DFT results

| Crystal | System | Functional | Remark | Result |
|---|---|---|---|---|
| otherwise hydrogen-terminated Si(001) 2x1 surface | reaction PH3(g) → PH2* + H* (dissociative adsorption; PH2 goes to the Si atom and H to the Ge atom) at the two atoms of one dimer (bare Si and bare Ge), 2.36 nm² cell | transition-state theory on rev-vdW-DF2//r²SCAN+rVV10 | r2SCAN+rVV10 missed its lab check on barriers | log10 of the number of barrier crossings per second per free site from the gas at 1 Torr, 400 °C 4.3; log10 of the number of barrier crossings per second per free site from the gas at 1 Torr, 600 °C 3.9; log10 of the number of barrier crossings per second per free site from the gas at 1 Torr, 800 °C 3.7; log10 of the number of barrier crossings per second per free site from the gas at 1 Torr, 1000 °C 3.5; log₁₀ of the first-order rate constant for reaction from the adsorbed state, in s⁻¹, at 400 °C 7.6; log₁₀ of the first-order rate constant for reaction from the adsorbed state, in s⁻¹, at 600 °C 8.7 |
| β-Si3N4(0001) passivated by 6.0 NH2 and 6.0 NH per nm² | etch step (*N)2SiF2 + FNO(g) → (*N)SiF3 + *N(NO) (FNO breaking the Si-N back bond; once the site has reacted with 1 HF; the site also has a dative bond to *NH2), 1.50 nm² cell | transition-state theory on rev-vdW-DF2//r²SCAN+rVV10 | r2SCAN+rVV10 missed its lab check on barriers; a lower path may exist | common logarithm of the reaction frequency per free site in s⁻¹ at 25 °C, gas supplied at 1 Torr -4.3; common logarithm of the reaction frequency per free site in s⁻¹ at 250 °C, gas supplied at 1 Torr -2.6; common logarithm of the reaction frequency per free site in s⁻¹ at 600 °C, gas supplied at 1 Torr -1.4; log10 of the first-order rate constant in s⁻¹ for reaction of the adsorbed reactant at 25 °C 0.3; log10 of the first-order rate constant in s⁻¹ for reaction of the adsorbed reactant at 250 °C 4.6; log10 of the first-order rate constant in s⁻¹ for reaction of the adsorbed reactant at 600 °C 6.9 |
| Si(100)-(2×1), with one F on each dimer atom | etch step (*Ge)2SiF2 + HF(g) → (*Ge)SiF3 + *GeH (HF breaking the Si-Ge back bond; once the site has reacted with 1 F2; Ge in place of two of the site's Si neighbours), 1.18 nm² cell | transition-state theory on HSE06-D3(BJ)//r²SCAN+rVV10 | r2SCAN+rVV10 missed its lab check on barriers | common logarithm of the reaction frequency per free site in s⁻¹ at 25 °C, gas supplied at 1 Torr -16.4; common logarithm of the reaction frequency per free site in s⁻¹ at 250 °C, gas supplied at 1 Torr -8.2; common logarithm of the reaction frequency per free site in s⁻¹ at 600 °C, gas supplied at 1 Torr -3.8; log10 of the first-order rate constant in s⁻¹ for reaction of the adsorbed reactant at 25 °C -10.4; log10 of the first-order rate constant in s⁻¹ for reaction of the adsorbed reactant at 250 °C -0.7 |
| SiO2 (amorphous, Si-CH3 coverage 4.1 nm⁻²) | etch step (*O)3Si(CH3) + HCl(g) → (*O)2SiCl(CH3) + *OH (HCl breaking the Si-O back bond), at the Si that starts bonded to O at 1.61, O at 1.64, O at 1.66 and C at 1.84 Å, whose 1.66 Å bond breaks, 1.45 nm² cell | transition-state theory on HSE06-D3(BJ)//r²SCAN+rVV10 with a CCSD(T) cluster correction | r2SCAN+rVV10 missed its lab check on barriers; may include the release of crowding strain; one patch of a glass that a learned potential made; one site of one small amorphous model | decadic logarithm of the barrier-crossing frequency per vacant site in s⁻¹ from the gas at 1 Torr and 25 °C -20.1; decadic logarithm of the barrier-crossing frequency per vacant site in s⁻¹ from the gas at 1 Torr and 250 °C -10.5; decadic logarithm of the barrier-crossing frequency per vacant site in s⁻¹ from the gas at 1 Torr and 600 °C -5.3; base-10 logarithm of the first-order rate constant in s⁻¹ for reaction of the adsorbed reactant at 25 °C -16.2; base-10 logarithm of the first-order rate constant in s⁻¹ for reaction of the adsorbed reactant at 250 °C -4.4; base-10 logarithm of the first-order rate constant in s⁻¹ for reaction of the adsorbed reactant at 600 °C 1.9 |
| AlN(0001), with OH on three in four of the top Al atoms and H2O on the rest | etch step *Al + *OH + HF(g) → *Al-F + H2O(g) (HF turning OH into H2O), 1.00 nm² cell | transition-state theory on rev-vdW-DF2//r²SCAN+rVV10 | not checked against measurements; the polar slab has an unscreened field; the surface is metastable, as it has a lower form | common logarithm of the reaction frequency per free site in s⁻¹ at 250 °C, gas supplied at 1 Torr 3.5; common logarithm of the reaction frequency per free site in s⁻¹ at 600 °C, gas supplied at 1 Torr 2.7 |
| clean (001)-oriented slab of monoclinic HfO2 | etch step CHF3(g) → CHF2 (on 1 Hf and 1 O) + F (on 2 Hf) (CHF3 breaking its C-F bond), 1.06 nm² cell | transition-state theory on rev-vdW-DF2//r²SCAN+rVV10 | not checked against measurements; the surface is metastable, as it has a lower form | common logarithm of the reaction frequency per free site in s⁻¹ at 25 °C, gas supplied at 1 Torr -0.1; common logarithm of the reaction frequency per free site in s⁻¹ at 250 °C, gas supplied at 1 Torr 0.7; common logarithm of the reaction frequency per free site in s⁻¹ at 600 °C, gas supplied at 1 Torr 1.4; log10 of the first-order rate constant in s⁻¹ for reaction of the adsorbed reactant at 25 °C 3.9; log10 of the first-order rate constant in s⁻¹ for reaction of the adsorbed reactant at 250 °C 7.7; log10 of the first-order rate constant in s⁻¹ for reaction of the adsorbed reactant at 600 °C 9.8 |
| clean Ge(001)-2×1, strained by −3.0% in its plane | reaction SiH3CH3(g) → SiH2CH3* + H* (dissociative adsorption) at the two atoms of one dimer (bare Ge and bare Ge), 2.41 nm² cell | transition-state theory on RPBE//r²SCAN+rVV10 | r2SCAN+rVV10 missed its lab check on barriers | log10 of the number of barrier crossings per second per free site from the gas at 1 Torr, 300 °C -5.8; log10 of the number of barrier crossings per second per free site from the gas at 1 Torr, 400 °C -4.6; log10 of the number of barrier crossings per second per free site from the gas at 1 Torr, 500 °C -3.7 |
| α-Al2O3 (0001), clean surface | etch step CCl4(g) → CCl3 (near the surface, with no covalent bond to it) + Cl (on 1 Al), where the CCl3 is held as a cation (CCl4 breaking its C-Cl bond), 1.37 nm² cell | transition-state theory on HSE06-D3(BJ)//r²SCAN+rVV10 | not checked against measurements | common logarithm of the reaction frequency per free site in s⁻¹ at 250 °C, gas supplied at 1 Torr 4.5; common logarithm of the reaction frequency per free site in s⁻¹ at 600 °C, gas supplied at 1 Torr 3.5; log10 of the first-order rate constant in s⁻¹ for reaction of the adsorbed reactant at 25 °C 4.7; log10 of the first-order rate constant in s⁻¹ for reaction of the adsorbed reactant at 250 °C 8.0; log10 of the first-order rate constant in s⁻¹ for reaction of the adsorbed reactant at 600 °C 9.8 |